At the LDA level, the (001) surface of BaCa (space group P4/nmm) (9.0 Å film) shows a calculated E_gap of 0.00 eV.
According to PBEsol, Sc2S2Se (space group Immm) (remark: without LO-TO splitting) has a highest optical phonon frequency at Γ of 327 cm^-1.
At the AM05 level, the (10-10) facet of Ag5Se (space group No. 189) (13.1 Å thick film) (remark: doubtful: it includes the strain energy of another functional's geometry) shows a surface energy per unit area of 1.02 J/m^2.
At the LDA level, B_Si in Li2SiO3 (space group No. 36) (1 out of 6) shows a M_tot per cell of 1 μB and a highest spin magnetic moment among all atomic sites of 0.440 μB.
At the HSE06 level, neutral Va_Ga (site 3 of 4) in In4Ga4As3Sb5 (space group No. 1) (32 atoms/cell) shows a calculated occupied-unoccupied gap of 0.000 eV.
At the HSE06 level, a neutral I vacancy in a sheet of CdI2 (36-atom cell) shows a calculated largest energy gap near the Fermi level of 3.306 eV and a calculated occupied-unoccupied gap of 0.000 eV.
According to PET-OMat-S (machine-learned potential), the (1 1 0) facet of RuPdGa2 (space group No. 225) (8.5 Å thick film) has a surface energy per unit area of 1.01 J/m^2.
At the PBEsol level, the (0 0 1) facet of pyrite-type GeN2 (space group No. 205) (11.7 Å thick film) shows an electron affinity χ of 3.84 eV.
At the r2SCAN+D3(BJ) level, Sn3Ge2Si (space group No. 119) shows an E_f of 0.08 eV atom⁻¹.
According to LDA, the (1 1 0) facet of FeB-type ZrSi (8.3 Å thick film) (remark: doubtful: it includes the strain energy of another functional's geometry) has a surface energy per unit area of 2.16 J/m^2.
According to HSE06, the (10-10) facet of FeCo3 (space group No. 164) (4.2 Å thick film) has a density of electronic states g(E) within roughly 0.2 eV on either side of the Fermi level of 0.297 states/eV per atom, a spin polarisation in the vicinity of the Fermi level of -22.18 % and a highest spin magnetic moment among all atomic sites of 3.281 μB.
At the r2SCAN level, IrGaAl4 (space group No. 141) shows an a-axis length of 5.955 Å, a cell parameter along the c axis of 11.81 Å, a D_calc of 5.864 g/cm3, a mean nearest-neighbour distance of 2.534 Å and a minimum nearest-neighbour distance of 2.515 Å.
According to HSE06, As_Te in Ti2Te3 (space group No. 148) (1 out of 18) has a ΔE_sub of 0.08 eV.
According to PBEsol, Pt2PdIn4 (space group No. 166) (remark: without LO-TO splitting) has a highest optical phonon frequency at Γ of 174 cm^-1.
At the PBEsol level, the (0 1 0) facet of MgAuAg3 (space group No. 63) (10.4 Å thick film) shows a surface energy per unit area of 1.15 J/m^2.
At the HSE06 level, neutral Va_H in CaCdPH (space group No. 186) (32 atoms/cell) shows a calculated largest energy gap near the Fermi level of 0.415 eV, a calculated occupied-unoccupied gap of 0.347 eV, a M_tot per cell of 1 μB and a highest spin magnetic moment among all atomic sites of 0.114 μB.